Computed values

crystal  case  functional  remark  result
bare, unpassivated (-111) surface of the monoclinic polymorph of ZrO2  C atom (bonded to 2 H, N and C; one of 4 alike) of intact adsorbed SiH2(NEt2)2, surface coverage 0.75 nm⁻²  PBEsol ΔSCF on r2SCAN+rVV10 geometries  not checked against measurements  C 1s binding energy shift relative to the C bonded to 2 H, N and C in SiH2(NEt2)2 vapor -0.63 eV
(2×1)-reconstructed Si(100) surface with each dimer atom capped by one Cl  C atom (in CH3; bonded to 3 H, and to Si of the surface) of reacted AlHMe2 (split into CH4AlCl (with Cl from the slab, on Cl) and CH3 (on Si)), surface coverage 0.85 nm⁻²  PBEsol ΔSCF on r2SCAN+rVV10 geometries  not checked against measurements; other products may be lower  core-level C 1s binding-energy shift (relative to C bonded to 3 H and Al in gaseous AlHMe2) -0.75 eV
clean Pt(111) surface  C atom (in CH3; bonded to 3 H, and to Pt of the surface) of the adsorbed product of the step GaMe3 → GaMe2* + Me*, surface coverage 0.94 nm⁻²  PBEsol ΔSCF on r2SCAN+rVV10 geometries  not checked against measurements; the program warned about the relaxation's electronic state; the product may have lower forms  EB(C 1s) + Φ(adsorbate-free surface) − EB(C 1s, C bonded to 3 H and Ga in gas-phase GaMe3) -0.84 eV
4H-SiC(11-20) surface covered with nitrided SiO2  added C atom (bonded to 4 C at 1.65 to 1.67 Å; 6.8 Å into the 4H-SiC from the interface) at C on Si's site (charge 0; 6.8 Å into the 4H-SiC from the interface) in a stack  HSE06 ΔSCF  atoms' shifts narrowly missed their lab check; one small model of the interface  C 1s binding energy minus its average over interior sites of the 4H-SiC without the defect 3.42 eV
β-Si3N4(0001) with 6.0 NH2 and 6.0 NH per nm²  C atom (in C4H8O; bonded to 2 H and 2 C; one of 2 alike) of reacted butanal (turned into C4H10NO (with NH2 from the slab, on Si)), coverage 0.67 per nm²  PBEsol ΔSCF on r2SCAN+rVV10 geometries  not checked against measurements; other products may be lower  core-level C 1s binding-energy shift (relative to C bonded to 2 H and 2 C in gaseous butanal, a mean over 2 such atoms) -1.75 eV
amorphous Al2O3 with 7.2 OH per nm²  C atom (in a molecule with no bond to the surface; bonded to 3 H and C; one of 2 alike) of intact adsorbed SiMe3(NEt2), coverage 0.90 per nm²  HSE06 ΔSCF on r2SCAN+rVV10 geometries  not checked against measurements; one small patch, and a learned potential made the glass; the surface is metastable, as it has a lower form  core-level C 1s binding-energy shift (relative to C bonded to 3 H and C in gaseous SiMe3(NEt2)) -0.41 eV
α-cristobalite SiO2 (101) with silanol number αOH = 4.9 nm⁻² (single silanols)  C atom (in a molecule with no bond to the surface; bonded to 2 H and 2 C; one of 2 alike) of intact adsorbed BuNH2, surface coverage 0.61 nm⁻²  PBEsol ΔSCF on r2SCAN+rVV10 geometries  not checked against measurements  core-level C 1s binding-energy shift (relative to C bonded to 2 H and 2 C in gaseous BuNH2, a mean over 2 such atoms) -0.31 eV
bare, unpassivated (100) TiN  C atom (in CH3; bonded to 3 H, and to Ti of the surface) of the adsorbed product of the step InMe3 → InMe2* + Me*, surface coverage 0.86 nm⁻²  RPBE ΔSCF on r2SCAN+rVV10 geometries  not checked against measurements; the product may have lower forms  chemical shift ΔEb of the C 1s core level, vacuum-referenced by adding the adsorbate-free surface's work function, relative to C bound to 3 H and In in an isolated In(CH3)3 molecule -3.76 eV